Calculated properties

| compound | symmetry | system | method | remark | result |
|---|---|---|---|---|---|
| intermetallic HfPdCu | P4/mmm, #123 | - | vdW-DF-C09 | doubtful: it includes the strain energy of another functional's geometry | ΔH_f -0.5 eV per atom |
| La3GeS2 | Immm | (100) surface, 8.5 Å film | MS0 | - | D(E) averaged from about 0.2 eV below to about 0.2 eV above E_F 0.538 states/eV per atom |
| intermetallic MgNbGa2 | P4/mmm, #123 | - | SOGGA | - | D(E) averaged from about 0.4 eV below to about 0.4 eV above E_F 0.568 states/eV per atom |
| cesium vanadium iodide (CsVI3) | P63/mmc, #194 | (10-10) face, 20.7-Å-thick slab | DFT (PBEsol) | not the ground state | CBM depth below vacuum 2.6 eV |
| intermetallic SrAl | - | film with its surfaces parallel to the (10-10) planes, thickness: approx. 12 Å | HISS+SOC | - | vacuum work function 2.7 eV |
| SnSiGe2 | P-4m2 | Pb substituting for Si (site 1 of 2), 1 in 8 | DFT (r2SCAN) | - | energy of substitution 0.5 eV |
| sodium calcium phosphide (NaCaP) | F-43m, #216 | (110) face, 19.0-Å-thick slab | TASK | - | CBM depth below vacuum 1.0 eV |
| NbS2F2 | P-1 | - | r²SCAN+D3(BJ)-ATM+SOC | - | ΔH_f -2.1 eV per atom |
| Sr2PbGe2 | Cmmm | (100) surface, 8.1 Å film | DFT (PBEsol) | - | vacuum work function 3.2 eV |
| Sr6SeTe5 (010) surface | C2/m, #12 | 13.9-Å-thick slab | DFT (PBEsol) | - | CBM depth below vacuum 2.8 eV |
| cesium cadmium indium phosphide (CsCdInP2) | C2/m, #12 | - | MACE-MPA-0+D3(BJ) (machine-learned potential) | - | ΔH_f -0.3 eV per atom |
| TiSnS3Se | Imm2, #44 | As incorporated on the Se sublattice, 1 out of 6 | hybrid DFT (HSE06) | - | D(E) averaged from about 0.4 eV below to about 0.4 eV above E_F 0.133 states/eV per atom |
| intermetallic Ir3Zn2Ga (010) surface | Cmmm, #65 | 12.7-Å-thick slab | DFT (LDA) | - | D(E) averaged from about 0.2 eV below to about 0.2 eV above E_F 0.756 states/eV per atom |
| intermetallic ScAgGa | P31m, #157 | Au incorporated on the Ag sublattice (next to 3 Ga and 6 Sc), 1 out of 9 | MACE-MPA-0 (machine-learned potential) | - | energy of substitution -1.1 eV |
| CdI2 (cadmium iodide) | - | neutral missing I atom in a sheet, 36-atom supercell, I-rich conditions | DFT (LDA) | - | defect formation enthalpy ΔH_f 3.4 eV |
| molybdenum rhenium sulfide (Mo3Re2S10) | Cm, #8 | 2D sheet, layer count 2 | rVV10 | - | cleavage energy 0.5 J m⁻² |
| intermetallic Sc2PtSn | P21/m, #11 | neutral missing Pt atom, 32-atom host supercell | DFT (r2SCAN) | - | D(E) averaged from about 0.4 eV below to about 0.4 eV above E_F 0.475 states/eV per atom |
| lithium gold sulfide (LiAuS2) | C2/m, #12 | (010) face, 12.4-Å-thick slab | hybrid DFT (HSE06) | - | average nearest-neighbour interatomic distance 2.334 Å; shortest interatomic distance 2.051 Å |
| Ni3Se4O10Cl2 | C2/m, #12 | neutral missing Ni atom (site 2 of 2), pure-element reservoirs, 38-atom supercell | DFT (PBEsol) | not the ground state; doubtful: the cell isn't fully relaxed | defect formation enthalpy ΔH_f 2.3 eV |
| intermetallic HfIrSn | F-43m, #216 | - | DFT (PBEsol) | - | average volume per atom 21 A^3/atom |
| lanthanum zinc vanadium oxide (La2ZnVO6) | R-3, #148 | (11-20) face, 8.4-Å-thick slab | DFT (PBEsol) | - | net magnetization 0.1 μB/atom |
| ordered Mg0.375Cd0.375Zn0.25S | P-4, #81 | neutral missing Zn atom (site 2 of 2), pure-element reservoirs, 32-atom supercell | mBEEF | doubtful: it includes the strain energy of another functional's geometry | defect formation enthalpy ΔH_f 4.7 eV |
| ordered PbSn4Se2.5Te2.5 | P1, #1 | - | r²SCAN+rVV10 | - | calculated energy of the lowest unoccupied state relative to the highest occupied state 0.142 eV |
| intermetallic Ta4MnNb5Ni2 | C2/m, #12 | - | DFT (PBEsol) | - | ΔH_f 0.0 eV per atom |